In2AsP (P2/m) by r2SCAN+rVV10 => formation energy -0.28 eV per atom
orthorhombic KCo$_{2}$Te$_{2}$ (Cmmm), double counting: fixed, bands: r2scan, kelvin: 600, wavelength: 5000 by r2SCAN+DMFT at 600 K with no U on the anions and a fixed double counting (remark: as a metal, which may be false) => paramagnet's gap in DMFT's optics 0.0 eV, reflectance at 5000 nm by DMFT 78 %, absorption coefficient at 5000 nm by DMFT 18.0 per μm, weight of the conductivity under 0.5 eV by DMFT, as a share of the bands' 89 %, solar absorptance of a flat surface by DMFT 66 %, daylight transmittance of a metal's 10 nm film by DMFT 66 %
W4SiO12 (C2/c) by r2SCAN+U => largest atomic moment 0.79 μB, magnetisation 0.00 T, lead of parallel spins over the best other order -20.1 meV per magnetic atom
Rb2PbGe (C2) by r2SCAN+rVV10 => bulk modulus 13 GPa
monoclinic Ca$_{4}$SbBr$_{5}$ (C2/m) by AMSET (r2SCAN's bands fitted to HSE06's, with spin-orbit coupling) => mobility of holes at 300 K by AMSET 11 cm²/(V s), Seebeck coefficient with 10¹⁹ holes per cm³ at 300 K by AMSET 336 μV/K, mobility of holes at 300 K by AMSET along the second-best axis 2 cm²/(V s), rate at which polar phonons scatter holes in the pure crystal at 300 K 238.9 per ps, share of polar phonons in the pure crystal's scattering of holes at 300 K 90 %, conductivity with 10¹⁹ holes per cm³ at 300 K by AMSET 22 S/cm
rhombohedral InPF$_{6}$ (R$\bar{3}$) by r²SCAN => formation energy -2.63 eV per atom
Zr3TiNb2N (Fd-3m) by r²SCAN => net magnetic moment 0.20 μB per atom
HgV2O6 (Pbcn) by r2SCAN+D4 => largest acousto-optic figure of merit for longitudinal sound 8.60 10⁻¹⁵ s³/kg, largest Brillouin figure n⁷p²/ρv 412.6 10⁻⁹ m² s/kg, change of the mean refractive index with pressure 6.44 10⁻³ per GPa, largest stress-optic coefficient 21.2 per TPa